First-principles data

According to SevenNet-l3i5 (machine-learned potential), a neutral Si vacancy (V$_{\mathrm{Si}}$) (site 1 of 4) in tetragonal CaY$_{3}$Si$_{8}$ in P-4m2, #115 (supercell size: 24 atoms, reference: pure elements) (remark: doubtful: it relaxed to a cell whose proportions differ from the given one's by over 8%) has a formation enthalpy of -0.28 eV.
At the rMS-RPBEl level, tetragonal Fe$_{5}$Al$_{4}$Si in P4/mmm, #123 shows a density of states within about 0.2 eV of the Fermi energy of 0.791 states/eV per atom, a spin polarisation in the vicinity of the Fermi level of -68.23 % and a maximum spin magnetic moment on a single atom of 0.848 Bohr magnetons.
At the PBEsol level, the (001) surface of FePTe in P21/c (11.0 Å film) shows an electron work function of 4.69 eV.
At the HSE12s level, the tetragonal ScFeSi(100) surface in P4/nmm, #129 (5.8 Å thick layer) shows a density of states within about 0.2 eV of the Fermi energy of 0.551 states/eV per atom.
At the LDA level, a neutral Al vacancy (V$_{\mathrm{Al}}$) in D019 trititanium aluminide (24-atom supercell, Al-rich conditions) (remark: doubtful: it includes the strain energy of another functional's geometry) shows a formation enthalpy of 4.11 eV.
According to HSEsol, the orthorhombic PtSbSe(010) surface in Pmn2$_{1}$, #31 (20.7 Å thick layer) (remark: doubtful: it includes the strain energy of another functional's geometry) has a surface formation energy of 1.38 J/m².
According to HSE06, a neutral Hf interstitial in Li2CaHfF8 in I-4 (24-atom cell, from the pure elements) has a formation enthalpy of 5.77 eV.
According to r2SCAN+rVV10, a Sn atom occupying an Al lattice site (Sn$_{\mathrm{Al}}$) in L21 Co$_{2}$FeAl (substitution level 1/8) has a substitution energy E$_{sub}$ of 1.31 eV.
At the r2SCAN+rVV10 level, orthorhombic Fe$_{5}$Ga$_{3}$ in Cmmm, #65 shows a density of states within about 0.4 eV of the Fermi energy of 0.464 states/eV per atom, a spin polarisation in the vicinity of the Fermi level of -33.17 % and a maximum spin magnetic moment on a single atom of 2.776 Bohr magnetons.
At the r²SCAN level, the rhombohedral Ag$_{3}$Al(11-20) surface in R-3m, #166 (5.8 Å thick layer) (remark: doubtful) shows a density of states within about 0.2 eV of the Fermi energy of 0.370 states/eV per atom.
According to PBEsol, K₂LaRuO₆ (potassium lanthanum ruthenium oxide) in #225 has a density of states within about 0.4 eV of the Fermi energy of 0.468 states/eV per atom.
At the HSE06 level, the (010) surface of RbAuSeS2 in C2/c (12.4 Å film) shows a theoretical minimum direct energy gap of 2.780 eV.
According to r2SCAN+rVV10, the orthorhombic WVO$_{4}$(100) surface in Pmn2$_{1}$, #31 (4.2 Å thick layer) has a density of states within about 0.2 eV of the Fermi energy of 0.137 states/eV per atom, a spin polarisation in the vicinity of the Fermi level of 97.37 % and a maximum spin magnetic moment on a single atom of 1.187 Bohr magnetons.
At the HSE06 level, monoclinic ordered Cd$_{0.625}$Zn$_{0.375}$Se in Cm, #8 shows a theoretical largest energy gap near the Fermi level of 1.683 eV and a theoretical HOMO-LUMO energy gap ΔE$_{HL}$ of 1.683 eV.
According to PET-OMat-S (machine-learned potential), Ba4Au3 in R-3m has a cell volume per atom of 37.7 Å³ per atom.
According to r2SCAN+SOC, a vanadium atom occupying a Ta lattice site (site 3 of 4) in monoclinic ordered Ta$_{0.8}$Nb$_{0.2}$N in Cm, #8 (substitution level 1/12) has a density of states within about 0.4 eV of the Fermi energy of 0.053 states/eV per atom.